| crystal | symmetry | case | theory | remark | result |
|---|---|---|---|---|---|
| ScN | P63mc | on the lattice of InN | PET-OMat-S+D3(BJ) (machine-learned potential) | - | Voigt–Reuss–Hill shear modulus 51.55 GPa; Hill-averaged Young's modulus 131.4 GPa; elastic stiffness c11 178.8 GPa; elastic stiffness c12 77.84 GPa; elastic stiffness c13 62.84 GPa; elastic stiffness c33 127.7 GPa |
| Sn₂Ag₃Pd₃ | Pmm2 | +2% biaxial strain in the (001) plane | GGA-PBE | doubtful | E_strain 4.789 meV atom⁻¹ |
| RhRu₂ | Cmcm | - | r²SCAN | - | unit cell dimension a 8.120 Å; cell parameter along the b axis 4.688 Å; unit cell dimension c 4.287 Å; density ρ 12.42 g cm⁻³; mean nearest-neighbour distance 2.650 Å; shortest Rh–neighbor distance in the first coordination shell 2.655 Å |
| CuVCl₂F | C2/m | at 3 GPa | revTPSS | - | magnetization M 0.0 Bohr magnetons per atom |
| ordered AlP₀.₇₅As₀.₂₅ | R3m | -1% uniaxial strain along [11-20] | GGA-PBEsol | doubtful | conduction-band effective mass 0.32 m₀ |
| Cd₃Mg₂SeTe₄ | Cm | on the lattice of Mg2Zn3SeTe4 | vdW-DF-cx | - | m_h* (harmonic average over directions) 0.298 m₀ |
| lanthanum lutetium oxide (LaLuO₃) | P3m1 | +2% biaxial strain in the (0001) plane | MACE-MPA-0+D3(BJ) (machine-learned potential) | - | V/N 14 Å^3/atom |
| AlLuLa₂O₆ | C2/m | - | LAK | - | conduction-band effective mass 1.03 m₀ |
| InGa2AlSe6 | R3 | - | GGA-PBEsol | doubtful | electronic DOS in a window of about ±0.2 eV centered on the Fermi energy 0.013 states/eV per atom |
| Ge2HfTiO6 | Amm2 | - | GGA-PBEsol | - | ΔH_f -2.4 eV/atom |
| Mo2NiCo | P3m1 | on the lattice of Mo2RuCo | r²SCAN | - | electronic DOS in a window of about ±0.2 eV centered on the Fermi energy 0.971 states/eV per atom; Fermi-surface average of v_F 3.314 10⁵ m/s; spin polarisation near the Fermi level -16.24 %; highest spin moment of any atom 1.702 μB |
| BiCuPCl | P3m1 | - | HSEsol | - | theoretical E_g^dir 1.779 eV |
| PbSi₅C₆ | P3m1 | -2.4% biaxial strain in the (0001) plane | GGA-PBE | - | unit cell dimension a 3.118 Å; unit cell dimension c 15.98 Å; density ρ 5.179 g cm⁻³; mean nearest-neighbour distance 1.904 Å; shortest Pb–neighbor distance in the first coordination shell 2.130 Å; maximum first-shell Pb–neighbour separation r_max 2.306 Å |
| Zn₂CdS₃ | I4̄m2 | -2% biaxial strain in the (001) plane | PBE+D3(BJ) | - | E_strain 3.455 meV atom⁻¹; mean in-plane stress (negative in compression) -1.490 GPa |
| NbVCN | P4/mmm | +2.4% biaxial strain in the (001) plane | GGA-PBE | - | V/N 10 Å^3/atom |
| MoSnSi | P3212 | -3% biaxial strain in the (0001) plane, other dimensions held | GGA-PBEsol | without LO-TO splitting | highest-frequency Γ mode without LO–TO splitting 359 cm^-1 |